Calculated properties

Task: estimate the SevenNet-l3i5 (machine-learned potential) result for SnGeSiN4 (P21/m).
Answer: Debye characteristic temperature from elastic data 475.4 K

Q: What does r2SCAN meta-GGA give for LiAgTaNbO$_6$ (R3, rhombohedral)?
A: The Debye characteristic temperature from elastic data is 408.6 K.

Task: estimate the rigid-ion Morse (force field) result for ZnGe$_2$O$_5$ (Cmcm, orthorhombic).
Answer: Debye characteristic temperature from elastic data 600.7 K

Task: estimate the MACE-MPA-0+D3(BJ) (machine-learned potential) result for hafnium germanate (P2$_1$/c, monoclinic).
Answer: Debye characteristic temperature from elastic data 531.8 K

Task: estimate the PBE+D3 result for Mg$_2$CdHg$_2$S$_5$ (I$\bar{4}$m2, tetragonal).
Answer: Debye characteristic temperature from elastic data 197.9 K

Q: What does MACE-MPA-0 (machine-learned potential) give for zirconium orthogermanate (P2$_1$/c, monoclinic)?
A: The Debye characteristic temperature from elastic data is 629.1 K.

Q: What does DFT (PBE) give for B$_2$AsN (P$\bar{4}$m2, tetragonal)?
A: The Debye characteristic temperature from elastic data is 914.1 K.

Q: What does rigid-ion Morse (force field) give for TiSnO4 (I-4m2)?
A: The Debye characteristic temperature from elastic data is 549.0 K.

Q: What does DFT (PBEsol) give for GaBP$_2$ (P3m1, trigonal)?
A: The Debye characteristic temperature from elastic data is 611.4 K.

Task: estimate the DFT (PBE) result for SnGeSi4 (P3m1).
Answer: Debye characteristic temperature from elastic data 423.8 K

Task: estimate the PET-OMat-S (machine-learned potential) result for LiCa$_2$Mg$_2$B$_3$N$_6$ (Fmmm, orthorhombic).
Answer: Debye characteristic temperature from elastic data 507.2 K

Task: estimate the MACE-MPA-0 (machine-learned potential) result for SrPbTi$_2$O$_6$ (Fm$\bar{3}$m, cubic).
Answer: Debye characteristic temperature from elastic data 551.6 K